Calculated properties

We ran MS-B86bl on a Ru-on-Fe substitution (Ru_Fe) in hexagonal Fe3Ge (1 in 18) and found that its density of states within about 0.4 eV of the Fermi level is 0.586 states/eV per atom, its spin polarisation near the Fermi level is -15.63 %, its net spin moment of the cell is 38.53 μB and its largest spin moment on one atom is 2.332 μB.
We ran HSEsol on the (10-10) surface of AuAg2In intermetallic (No. 164) (13.1 Å film) and found that its work function is 4.31 eV.
When the (001) surface of TiW2 intermetallic (No. 139) (19.0 Å film) is calculated with hybrid DFT (HSE06) (remark: doubtful: it includes the strain energy of another functional's geometry), the surface energy is 4.68 J/m².
When Ba4As2Se (No. 227) is calculated with PBEsol+D3(BJ), the formation energy is -1.30 eV per atom.
We ran r2SCAN+D3(BJ) on an atomically thin sheet of titanium tin sulfide (TiSn2S6) (No. 162) (1 layer) and found that its calculated band gap is 0.83 eV.
When Zn substituting for Si in CdSiP2 (I-42d) (1 in 8) is calculated with DFT (r2SCAN), the calculated widest gap near the Fermi level is 1.658 eV and the calculated gap between filled and empty levels is 0.000 eV. Measurements on undoped CdSiP2 (chalcopyrite, I-42d) find a band gap of 2.2 eV (0 K).
We ran DFT (r2SCAN) on the (010) surface of BaCo2Ga5 intermetallic (No. 71) (6.9 Å film) and found that its mean distance to the nearest neighbour is 2.431 Å, its distance between the film's outermost nuclei is 5.723 Å and its shortest distance between two atoms is 2.239 Å.
We ran hybrid DFT (HSE06) on the (110) surface of YbPb (P4/mmm) (12.5 Å film) and found that its work function is 3.36 eV.
When P substituting for S (2-fold site) in Au5BiS4 (P-1) (1 in 12) is calculated with hybrid DFT (HSE06), the calculated widest gap near the Fermi level is 0.595 eV and the calculated gap between filled and empty levels is 0.000 eV.
We ran DFT (r2SCAN) on a neutral Cr-on-Fe antisite (Cr_Fe) in CrFe4Rh intermetallic (No. 216) (24-atom cell) (remark: doubtful) and found that its density of states within about 0.4 eV of the Fermi level is 0.846 states/eV per atom, its spin polarisation near the Fermi level is 19.49 %, its net spin moment of the cell is 56.19 μB and its largest spin moment on one atom is 3.345 μB.
When a neutral Mg-on-Cd antisite (site 1 of 3) in MgCd5Te6 (P2) (24-atom cell) is calculated with DFT (LDA), the calculated widest gap near the Fermi level is 0.916 eV and the calculated gap between filled and empty levels is 0.916 eV.
When the (101) surface of ErV2Ga4 (I4/mmm) (4.0 Å film) is calculated with DFT (r2SCAN), the magnetic moment is 0.35 μB per atom.
We ran DFT (LDA) on neptunium sulfide (NpS2) (No. 129) and found that its magnetic moment is 1.16 μB per atom.
We ran DFT-PBEsol on a neutral Hg vacancy defect (Vac_Hg) in magnesium mercury iodide (MgHgI2) (No. 194) (32-atom cell) and found that its calculated widest gap near the Fermi level is 2.751 eV and its calculated gap between filled and empty levels is 2.751 eV.
We ran hybrid DFT (HSE06) on the (100) surface of hafnium selenide (Hf4Se) (No. 122) (16.5 Å film) and found that its work function is 3.11 eV.
When a thin (010)-oriented layer of Ta5Sn intermetallic (about 14 Å thick ({110} on the underlying cubic axes), with V for the outermost Ta) is calculated with hybrid DFT (HSE06) (remark: doubtful), the work function is 3.69 eV.